Within PET-OMat-S (machine-learned potential), Sr substituting for La in LaVNiP2 (I-4m2) (1 in 5) is found to have a substitution energy of 0.66 eV. Within PBEsol, an Ag-for-Mo substitution in Mo₂C (P3̄1m, trigonal) (1 out of 18) is found to have a substitution energy of 2.51 eV. Within r2SCAN, Ir substituting for V in Ni3V2O8 (Cmce) (1 in 4) is found to have a substitution energy of 8.34 eV. Hf substituting for W (site 2 of 7) in W13Cr3 (Amm2) (1 in 26) was studied in r2SCAN, where its substitution energy equals 0.07 eV. A Se-for-Cl substitution (site 1 of 2) in Cs₄AuHCl₂ (P2/m, monoclinic) (1 out of 8) was studied in MACE-MPA-0 (machine-learned potential), where its substitution energy equals 1.58 eV. An Ag-for-Cu substitution in stannite-type Cu₂CdGeTe₄ (1 out of 8) was studied in SOGGA, where its substitution energy equals 0.15 eV. A La-for-Ba substitution (site 2 of 2) in BaGaGe (P6₃/mmc, hexagonal) (1 out of 12) was studied in PBEsol, where its substitution energy equals -0.41 eV. Within MACE-MPA-0 (machine-learned potential), a Ca-for-La substitution in La₃HfSb₅ (P6₃/mcm, hexagonal) (1 out of 12) is found to have a substitution energy of 1.09 eV. Within AM05, a Hf-for-Zr substitution in YZrZn (Cmcm, orthorhombic) (1 out of 12) (remark: doubtful: it includes the strain energy of another functional's geometry) is found to have a substitution energy of 0.08 eV. An Ag-for-Zn substitution in CaZnIn (P31m, trigonal) (1 out of 9) was studied in r2SCAN+rVV10, where its substitution energy equals 0.07 eV. Within SevenNet-l3i5 (machine-learned potential), a Ga-for-In substitution in InAl₂As₃ (Pmn2₁, orthorhombic) (1 out of 4) is found to have a substitution energy of -0.32 eV. Sc substituting for Ba in BaTiO3 (P21/m) (1 in 6) was studied in BEEF-vdW (remark: doubtful: it includes the strain energy of another functional's geometry), where its substitution energy equals 0.54 eV. Within PET-OMat-S (machine-learned potential), a Ni-for-Sn substitution in Cu₂HgSnTe₄ (I4̄2m, tetragonal) (1 out of 4) is found to have a substitution energy of 0.83 eV. A Cd-for-In substitution in Zr₂InSn (P4/mmm, tetragonal) (1 out of 8) was studied in PBEsol, where its substitution energy equals 0.20 eV. Within r2SCAN+SOC, Ga substituting for In (site 1 of 6) in In3P2Sb (Cm) (1 in 18) (remark: doubtful: it includes the strain energy of another functional's geometry) is found to have a substitution energy of 0.15 eV. Within optB86b-vdW, a Na-for-Ca substitution in Ca₂RuZn₃ (R3̄m, rhombohedral) (1 out of 8) (remark: doubtful: it includes the strain energy of another functional's geometry) is found to have a substitution energy of 0.77 eV. Within HSE06, Mo substituting for W in NbW3CN3 (P-6m2) (1 in 9) is found to have a substitution energy of -0.37 eV. Within PBEsol, Cl substituting for O (site 1 of 2) in Mn2FeMoO6 (R3) (1 in 24) (remark: doubtful) is found to have a substitution energy of 3.10 eV. Within PET-OMat-S+D3(BJ) (machine-learned potential), an In-for-Si substitution in wurtzite-stannite MgCu₂SiS₄ (1 out of 4) is found to have a substitution energy of 0.85 eV. A Se-for-Te substitution (4-fold site) in PdTe₄ (Pmna, orthorhombic) (1 out of 32) was studied in LDA (remark: doubtful: it includes the strain energy of another functional's geometry), where its substitution energy equals 0.07 eV. Within r2SCAN, a N-for-O substitution (next to 3 Mg and 1 Zn) in MgZnO₂ (Pmc2₁, orthorhombic) (1 out of 16) is found to have a substitution energy of 5.69 eV. Within optPBE-vdW, a Cd-for-In substitution in InGaZnO₄ (R3m, rhombohedral) (1 out of 4) (remark: doubtful: it includes the strain energy of another functional's geometry) is found to have a substitution energy of 2.72 eV. An In-for-Cu substitution in 2H-CuAlO₂ (P6₃/mmc, hexagonal) (1 out of 8) was studied in PBEsol, where its substitution energy equals 0.83 eV. A S-for-Se substitution in 2H-NbSe₂ (1 out of 16) was studied in r2SCAN+D3(BJ), where its substitution energy equals -0.55 eV. N substituting for O in MoOBr4 (I4) (1 in 5) was studied in r2SCAN+rVV10, where its substitution energy equals 3.71 eV. A Nb-for-Zr substitution in ZrIrPt₂ (P4/mmm, tetragonal) (1 out of 8) was studied in HSE06, where its substitution energy equals 1.31 eV. Within BEEF-vdW, a S-for-O substitution (site 2 of 5) in TaTi₅O₁₂ (C2/m, monoclinic) (1 out of 24) (remark: doubtful: it includes the strain energy of another functional's geometry) is found to have a substitution energy of 4.32 eV. Within r2SCAN+D3(BJ)-ATM, a Sn-for-As substitution (site 1 of 2) in Ga₅N₂As₂Sb (R3m, rhombohedral) (1 out of 8) is found to have a substitution energy of 1.85 eV. Within optB88-vdW, Mg substituting for In in Ag4InBi (F-43m) (1 in 4) (remark: doubtful: it includes the strain energy of another functional's geometry) is found to have a substitution energy of -0.37 eV. A Mn-for-Fe substitution in BaFeAl₃ (Pm3̄m, cubic) (1 out of 7) was studied in r2SCAN, where its substitution energy equals 0.11 eV. A Ga-for-Nb substitution in double perovskite Sr₂AlNbO₆ (1 out of 4) was studied in LDA (remark: doubtful: it includes the strain energy of another functional's geometry), where its substitution energy equals 7.68 eV. A Ge-for-Al substitution (next to 6 Ag and 4 Al) in YAg₇Al₅ (C2, monoclinic) (1 out of 10) was studied in optB88-vdW (remark: doubtful: it includes the strain energy of another functional's geometry), where its substitution energy equals 0.59 eV.